Formula; Symmetry; Method; Remark; HSE06 hybrid-functional 3D percolation barrier for oxygen vacancy hopping [eV]
AlO₄Ta; Pbcn; a search for hops corrected in HSE06 (with a learned potential, which alone relaxed some or all structures); here with no correction for the supercell's size; 1.97